Calculated properties

thermal ALD of Ni2Al3 on Al-terminated Ni2Al3(10-11) from Ni(tmeda)Cl2, then Al(N(CH3)2)3, then H2, doses: 10 Pa for 2 s then 100 Pa for 10 s then 100 Pa for 10 s, with 5 s purges, tmeda: tetramethylethylenediamine
functional: a mean-field microkinetic model on r²SCAN+rVV10//rev-vdW-DF2 (worse than guessing on published processes)
remark: this model missed its lab check; the precursor already loosens a ligand as it lands; the model has no sink for the precursor's carbon, so any that stays limits growth; the precursor may be bound too weakly, as this method favours another spin; no growth of Ni2Al3, with solid C favoured; that may be false, as this functional puts deposition too far uphill; not yet steady
net number of Al atoms deposited per unit area per cycle at 300 °C: 0.012 atoms/nm²
net number of Ni atoms deposited per unit area per cycle at 300 °C: 0.068 atoms/nm²

thermal ALD of CuAl on Al/Cu-terminated η2-CuAl(001) (axes b < c < a) from Cu(hfac)(vtms), then AlH(CH3)2, doses: 10 Pa for 2 s then 100 Pa for 10 s, with 5 s purges, hfac: hexafluoroacetylacetonate, vtms: vinyltrimethylsilane, SiC5H12
functional: a mean-field microkinetic model on optB88-vdW//rev-vdW-DF2 (worse than guessing on published processes)
remark: this model missed its lab check; the precursor already loosens a ligand as it lands; the model has no sink for the precursor's carbon, so any that stays limits growth; some by-products' volatility is assumed; saturation is unsure, as dense layers rebuild the surface; no growth of CuAl, with solid Al2O3 favoured; that may be false, as this functional puts deposition too far uphill; the co-reactant alone keeps depositing its own metal
net number of Al atoms deposited per unit area per cycle at 100 °C: 0.00 atoms/nm²
net number of Cu atoms deposited per unit area per cycle at 100 °C: 0.00 atoms/nm²

thermal ALD of CuAl2 on Al/Cu-terminated θ-CuAl2(101) from Cu(P(CH3)3)Cp, then AlH(CH3)2, doses: 10 Pa for 2 s then 100 Pa for 10 s, with 5 s purges
functional: a mean-field microkinetic model on optB88-vdW//rev-vdW-DF2 (worse than guessing on published processes)
remark: this model missed its lab check; the precursor already loosens a ligand as it lands; the model has no sink for the precursor's carbon, so any that stays limits growth; saturation is unsure, as dense layers rebuild the surface; unlimited, CVD-like growth from an endless supply of gas, off the film's composition, with solid C favoured; the amount may depend on the film's assumed reach; the co-reactant alone keeps depositing its own metal
net number of Al atoms deposited per unit area per cycle at 200 °C: 5700 atoms/nm²
net number of Cu atoms deposited per unit area per cycle at 200 °C: 33 atoms/nm²
net number of Al atoms deposited per unit area per cycle at 300 °C: 280000 atoms/nm²
net number of Cu atoms deposited per unit area per cycle at 300 °C: 40 atoms/nm²
net number of Al atoms deposited per unit area per cycle at 400 °C: 1.9e+06 atoms/nm²
net number of Cu atoms deposited per unit area per cycle at 400 °C: 40 atoms/nm²

thermal ALD of NiAl on Al-terminated NiAl(100) from Ni(CO)4, then Al(C2H5)3, doses: 10 Pa for 2 s then 100 Pa for 10 s, with 5 s purges
functional: a mean-field microkinetic model on optB88-vdW//rev-vdW-DF2 (worse than guessing on published processes)
remark: this model missed its lab check; growth from the precursor alone may be false; the model has no sink for the precursor's carbon, so any that stays limits growth; saturation is unsure, as dense layers rebuild the surface; unlimited, CVD-like growth from an endless supply of gas, off the film's composition, with solid C favoured; the co-reactant alone keeps depositing its own metal; the precursor alone deposits more if its residues can form a compound
net number of Al atoms deposited per unit area per cycle at 100 °C: 0.36 atoms/nm²
net number of Ni atoms deposited per unit area per cycle at 100 °C: 1.1 atoms/nm²